{"formula": "monoclinic vanadium diphosphide", "sg": "C2/m", "case": "+1.6% strain along [001], no Poisson relaxation", "xc": "HSE06", "DOS within ~0.2 eV of EF [states/eV per atom]": 0.059, "energy difference ΔE with respect to the unstrained lattice [meV/atom]": 3.999, "σ (uniaxial, tension positive) [GPa]": 5.945}
{"formula": "cubic Nb₂WAl", "sg": "Fm3̄m", "xc": "PBEsol", "DOS within ~0.2 eV of EF [states/eV per atom]": 1.082, "average electron speed at the Fermi level [10⁵ m/s]": 2.827, "isotropically averaged Drude plasma energy [eV]": 4.592, "direction-averaged ρλ [10⁻¹⁶ Ω m²]": 8.251}
{"formula": "tetragonal ScSbSe", "sg": "P4/nmm", "case": "uniaxial strain ε = +3% along [001]", "xc": "r2SCAN", "DOS within ~0.2 eV of EF [states/eV per atom]": 0.413, "energy difference ΔE with respect to the unstrained lattice [meV/atom]": 6.313, "σ (uniaxial, tension positive) [GPa]": 2.725}
{"formula": "hexagonal WTaS₂Se₂", "sg": "P6̄m2", "xc": "HSE06+D3(BJ)", "DOS within ~0.2 eV of EF [states/eV per atom]": 0.338, "isotropic shear modulus μ (Hill approximation) [GPa]": 45.94, "aggregate Young's modulus Y (VRH) [GPa]": 113.3, "stiffness matrix element C11 [GPa]": 222.8, "stiffness matrix element C12 [GPa]": 68.35, "stiffness matrix element C13 [GPa]": 10.63}